DFT results

- Sn2ZrSiGe4 [Pm]: DFT-PBEsol atomic volume 26.7 Å3/atom